Calculated properties

amorphous mixed oxide of indium, gallium and zinc in the atomic proportions 5:1:6, O atom (bonded to 1 In and 3 Zn; 3.07 Å from the defect) at interstitial H (charge +1; as a hydroxyl; nearest metals Zn at 2.2 Å, Zn at 2.5 Å, In at 2.6 Å, In at 2.7 Å and Ga at 2.9 Å) by HSE06 on r2SCAN geometries (remark: such values missed their lab check; a learned potential made the glass) => ¹⁷O quadrupolar coupling constant C_Q 3.66 MHz
InGaZnO4 with an amorphous structure, O atom (bonded to 3 Ga; 2.86 Å from the defect) at interstitial H (charge -1; as H on metal; nearest metals Zn at 1.7 Å, Ga at 1.7 Å, Zn at 2.7 Å, Ga at 3.2 Å and Ga at 3.2 Å) by DFT (r2SCAN) (remark: such values missed their lab check; a learned potential made the glass; usually not the lowest form at this charge) => ¹⁷O quadrupolar coupling constant C_Q 3.39 MHz, electric field gradient asymmetry parameter 0.44
amorphous oxide of In and Ga in the atomic ratio 3:1, O atom (bonded to 3 In; 2.85 Å from the defect) at interstitial H (charge -1; as H on metal; nearest metals In at 1.8 Å, In at 2.0 Å, Ga at 2.8 Å, In at 3.0 Å and Ga at 3.1 Å) by LAK on r2SCAN geometries (remark: such values missed their lab check; a learned potential made the glass; usually not the lowest form at this charge) => ¹⁷O quadrupolar coupling constant C_Q 1.88 MHz
amorphous mixed oxide of indium, gallium and zinc in the atomic proportions 1:4:1, O atom (bonded to 1 In and 2 Ga; 3.04 Å from the defect) at interstitial H (charge -1; as a hydroxyl; nearest metals Ga at 2.4 Å, Zn at 2.6 Å, In at 2.8 Å, In at 2.9 Å and Ga at 3.2 Å) by LAK on r2SCAN geometries (remark: such values missed their lab check; a learned potential made the glass; metals trap two of the electrons, and in HSE06 such forms are almost never as stable as charge +1) => ¹⁷O quadrupolar coupling constant C_Q 5.30 MHz
amorphous mixed oxide of indium, gallium and zinc in the atomic proportions 4:1:1, O atom (neighbours Zn at 1.93 Å (which has 4 O), Zn at 1.95 Å (5 O), In at 2.08 Å (5 O); 2.64 Å from the defect) at interstitial H (charge -1; as H on metal; nearest metals In at 1.8 Å, In at 1.9 Å, Zn at 3.1 Å, In at 3.3 Å and Ga at 3.3 Å) by LAK on r2SCAN geometries (remark: such values missed their lab check; a learned potential made the glass; usually not the lowest form at this charge) => ¹⁷O quadrupolar coupling constant C_Q 3.53 MHz, electric field gradient asymmetry parameter 0.83
amorphous mixed oxide of indium, gallium and zinc in the atomic proportions 2:1:1, O atom (bonded to 1 In and 2 Ga at 1.83 to 2.10 Å), defect-free, quenched sample 3 by LAK on r2SCAN geometries (remark: such values missed their lab check; a learned potential made the glass) => ¹⁷O quadrupolar coupling constant C_Q 4.62 MHz
amorphous mixed oxide of indium, gallium and zinc in the atomic proportions 1:3:2, O atom (bonded to 1 In, 1 Ga and 1 Zn at 1.78 to 2.12 Å), defect-free, quenched sample 2 by DFT (r2SCAN) (remark: such values missed their lab check; a learned potential made the glass) => ¹⁷O quadrupolar coupling constant C_Q 4.68 MHz, electric field gradient asymmetry parameter 0.87
amorphous In-Zn oxide (In:Zn = 5:1), O atom (bonded to 2 In and 2 Zn; 3.27 Å from the defect) at interstitial H (charge -1; as H on metal; nearest metals In at 1.9 Å, In at 2.0 Å, In at 2.2 Å, In at 3.2 Å and Zn at 3.3 Å) by HSE06 on r2SCAN geometries (remark: such values missed their lab check; a learned potential made the glass; usually not the lowest form at this charge) => ¹⁷O quadrupolar coupling constant C_Q -4.39 MHz
amorphous mixed oxide of indium, gallium and zinc in the atomic proportions 3:1:1, O atom (bonded to 3 In and 1 Ga at 1.87 to 2.51 Å), defect-free, quenched sample 2 by r2SCAN with semicore states (remark: such values missed their lab check; a learned potential made the glass) => ¹⁷O quadrupolar coupling constant C_Q 3.25 MHz
amorphous oxide of In and Zn in the atomic ratio 1:5, O atom (bonded to 4 Zn; 2.66 Å from the defect) at interstitial H (charge -1; as H on metal; nearest metals Zn at 1.7 Å, Zn at 1.7 Å, In at 2.7 Å, In at 3.0 Å and Zn at 3.0 Å) by LAK on r2SCAN geometries (remark: such values missed their lab check; a learned potential made the glass; usually not the lowest form at this charge) => ¹⁷O quadrupolar coupling constant C_Q 3.10 MHz
amorphous mixed oxide of indium, gallium and zinc in the atomic proportions 1:1:4, O atom (bonded to 2 In and 2 Zn; 2.80 Å from the defect) at an O vacancy (charge 0; the missing O was bonded to 1 Ga and 2 Zn; nearest metals Zn at 1.5 Å, Ga at 1.6 Å, Zn at 1.8 Å, Zn at 3.4 Å and In at 3.6 Å) by HSE06 on r2SCAN geometries (remark: such values missed their lab check; a learned potential made the glass) => ¹⁷O quadrupolar coupling constant C_Q 0.99 MHz
amorphous oxide of Ga and Zn in the atomic ratio 1:1, O atom (bonded to 1 Ga and 3 Zn; 2.97 Å from the defect) at an O vacancy holding one H (charge +1; as H on metal; the missing O was bonded to 1 Ga and 3 Zn; nearest metals Zn at 1.7 Å, Zn at 1.8 Å, Zn at 2.6 Å, Ga at 3.2 Å and Ga at 3.2 Å) by HSE06 on r2SCAN geometries (remark: such values missed their lab check; a learned potential made the glass; includes a lasting rearrangement of the glass) => ¹⁷O quadrupolar coupling constant C_Q 1.72 MHz
amorphous In2O3, O atom (bonded to 4 In; 3.17 Å from the defect) at interstitial H (charge +1; as a hydroxyl; nearest metals In at 2.6 Å, In at 2.8 Å, In at 2.9 Å, In at 3.2 Å and In at 3.3 Å) by HSE06 on r2SCAN geometries (remark: such values missed their lab check; a learned potential made the glass) => ¹⁷O quadrupolar coupling constant C_Q 2.67 MHz
amorphous oxide of Ga and Zn in the atomic ratio 1:2, O atom (bonded to 1 Ga and 2 Zn at 1.83 to 1.93 Å), defect-free, quenched sample 1 by r2SCAN with semicore states (remark: such values missed their lab check; a learned potential made the glass) => ¹⁷O quadrupolar coupling constant C_Q 4.78 MHz
amorphous mixed oxide of indium, gallium and zinc in the atomic proportions 4:2:3, O atom (bonded to 3 In and 1 Zn; 3.51 Å from the defect) at an O vacancy (charge +2; the missing O was bonded to 3 In and 1 Ga; nearest metals In at 2.0 Å, In at 2.4 Å, In at 2.7 Å, Ga at 2.9 Å and In at 3.2 Å) by DFT (r2SCAN) (remark: such values missed their lab check; a learned potential made the glass) => ¹⁷O quadrupolar coupling constant C_Q -1.47 MHz, electric field gradient asymmetry parameter 0.37
amorphous oxide of In and Ga in the atomic ratio 1:5, O atom (bonded to 3 Ga at 1.85 to 1.97 Å), defect-free, quenched sample 2 by LAK on r2SCAN geometries (remark: such values missed their lab check; a learned potential made the glass) => ¹⁷O quadrupolar coupling constant C_Q 7.04 MHz
amorphous In-Ga-Zn oxide (In:Ga:Zn = 3:1:2), O atom (bonded to 4 In at 2.02 to 2.39 Å), defect-free, quenched sample 3 by HSE06 on r2SCAN geometries (remark: such values missed their lab check; a learned potential made the glass) => ¹⁷O quadrupolar coupling constant C_Q 2.10 MHz
amorphous mixed oxide of indium, gallium and zinc in the atomic proportions 2:3:1, O atom (bonded to 2 In and 1 Ga; 3.71 Å from the defect) at an O vacancy (charge 0; the missing O was bonded to 2 In and 1 Ga; nearest metals In at 2.2 Å, In at 2.3 Å, Ga at 2.9 Å, In at 3.0 Å and Zn at 3.4 Å) by DFT (r2SCAN) (remark: such values missed their lab check; a learned potential made the glass; it may ionize in a larger cell) => ¹⁷O quadrupolar coupling constant C_Q 4.09 MHz, electric field gradient asymmetry parameter 0.89
amorphous oxide of In and Zn in the atomic ratio 1:1, O atom (bonded to 1 In and 3 Zn; 3.60 Å from the defect) at interstitial H (charge -1; as a hydroxyl; nearest metals Zn at 2.2 Å, Zn at 2.4 Å, In at 2.6 Å, In at 2.6 Å and In at 2.7 Å) by LAK on r2SCAN geometries (remark: such values missed their lab check; a learned potential made the glass; metals trap two of the electrons, and in HSE06 such forms are almost never as stable as charge +1; includes a lasting rearrangement of the glass; the sign means little, as η is near 1) => ¹⁷O quadrupolar coupling constant C_Q 2.14 MHz
amorphous oxide of In and Zn in the atomic ratio 1:3, O atom (bonded to 2 In and 2 Zn at 1.97 to 2.24 Å), defect-free, quenched sample 4 by HSE06 on r2SCAN geometries (remark: such values missed their lab check; a learned potential made the glass) => ¹⁷O quadrupolar coupling constant C_Q -2.18 MHz
amorphous mixed oxide of indium, gallium and zinc in the atomic proportions 10:1:1, O atom (bonded to 3 In and 1 Ga; 3.28 Å from the defect) at an O vacancy (charge 0; the missing O was bonded to 3 In; nearest metals In at 1.8 Å, In at 1.8 Å, In at 3.0 Å, In at 3.2 Å and In at 3.5 Å) by LAK on r2SCAN geometries (remark: such values missed their lab check; a learned potential made the glass) => ¹⁷O quadrupolar coupling constant C_Q -0.67 MHz
amorphous oxide of Ga and Zn in the atomic ratio 5:1, O atom (bonded to 2 Ga and 1 Zn at 1.79 to 1.93 Å), defect-free, quenched sample 1 by LAK on r2SCAN geometries (remark: such values missed their lab check; a learned potential made the glass) => ¹⁷O quadrupolar coupling constant C_Q 4.16 MHz
amorphous oxide of In and Zn in the atomic ratio 1:2, O atom (bonded to 1 In and 3 Zn; 3.92 Å from the defect) at an O vacancy (charge 0; the missing O was bonded to 2 In and 2 Zn; nearest metals In at 1.5 Å, Zn at 1.9 Å, In at 2.6 Å, Zn at 3.0 Å and Zn at 3.0 Å) by LAK on r2SCAN geometries (remark: such values missed their lab check; a learned potential made the glass) => ¹⁷O quadrupolar coupling constant C_Q -2.76 MHz
amorphous oxide of In and Ga in the atomic ratio 1:2, O atom (bonded to 1 In and 2 Ga at 1.82 to 2.04 Å), defect-free, quenched sample 2 by DFT (r2SCAN) (remark: such values missed their lab check; a learned potential made the glass) => ¹⁷O quadrupolar coupling constant C_Q 5.45 MHz, electric field gradient asymmetry parameter 0.60